DFT results

M05-2X run on rhombohedral BaB2HfO6 (space group #148), under uniaxial strain of +2% in the [11-20] direction, other dimensions fixed finished: calculated band gap = 9.60 eV
MVS run on MnFe3 (space group P63/mmc) finished: electronic DOS in a window of about ±0.2 eV centered on the Fermi energy = 0.798 states/eV per atom, spin polarization ratio near the Fermi energy = -64.96 %, highest spin magnetic moment among all atomic sites = 3.764 μB
rVV10 run on cubic V6IrGa (space group #200) finished: formation enthalpy = -0.31 eV/atom
r2SCAN-L run on rhombohedral LiScTe2 (space group #166) finished: calculated band gap = 0.77 eV
MVS run on orthorhombic ordered Sr3Si0.5Ge0.5O (space group #44), P = 1 GPa finished: calculated band gap = 0.66 eV
DD-RSH-CAM run on triclinic ScPOTeSe2 (space group #1) finished: calculated direct band gap = 2.127 eV
DFT (PBEsol) run on tetragonal HfTiRuZn (space group #139) finished: elastic stiffness constant C33 = 193.4 GPa, elastic stiffness constant C44 = 77.04 GPa, Voigt-Reuss-Hill Poisson ratio ν_VRH = 0.303, speed of sound (longitudinal, polycrystalline) = 5.021 km/s, transverse wave speed cT in a polycrystalline solid = 2.670 km/s, ΘD (elastic) = 353.6 K
HISS run on hexagonal HfZr5N6 (space group #187) finished: calculated band gap = 0.00 eV